DFT results

## reaction Mo((CH3)3CN)* → Mo(CH3C(CH2)(CH3)N)* + H* on Mo(110)
harmonic transition-state theory on r²SCAN+rVV10//rev-vdW-DF2 results
remark: the same calculation in rev-vdW-DF2 missed its lab check on barriers; the barrier may be too low, as DFT didn't follow the whole path
common logarithm of the rate constant of the back reaction in s⁻¹ per site, at 300 °C and unit coverages: 3.1

## tetragonal SrTiO₃ (I4/mcm, #140), Mg_Ti center, charge -1, spin 1/2, about C1 symmetry, nucleus: O with 2 Ti at 1.90 to 2.06 Å and 4 Sr at 2.75 to 2.79 Å, 5.18 Å from the atom with the most spin
r²SCAN on HSE06 geometries results
remark: this charge is never the stable one; some of the distortion may be the host's own; the sign means little, as η is near 1
¹⁷O CQ: -1.28 MHz

## initially bare Cu(111), after adsorbing 18.2 Br per nm², 0.66 nm² cell
r²SCAN+rVV10 results
remark: a rebuilt layer, which a real surface needn't reach
mean q_Bader(Cu) before modification, lifted surface Cu bonded to 3 added Br atoms: -0.03 e
mean net Bader charge after modification, lifted surface Cu atoms bonded to 3 added Br atoms: 0.62 e
⟨d_Cu–Cu⟩ of intact back bonds prior to surface modification (lifted surface Cu bearing 3 added Br): 2.517 Å
post-modification mean bond distance of intact back bonds to Cu for lifted surface Cu coordinated by 3 added Br: 3.125 Å

## RhSb (Pnma), r2SCAN structure, axes b < a < c
PBEsol + Boltzmann transport with a constant mean free path results
remark: not checked against measurements
transverse orbital magnetoresistance Δρ/ρ at Bλ = 100 T nm (averaged over three axes): 1.3 %
transverse orbital magnetoresistance Δρ/ρ at Bλ = 1000 T nm (averaged over three axes): 39 %
longitudinal Lorentz-force magnetoresistance Δρ/ρ0 (three-axis mean, B × mean free path = 100 T nm): 0.61 %
longitudinal Lorentz-force magnetoresistance Δρ/ρ0 (three-axis mean, B × mean free path = 1000 T nm): 11 %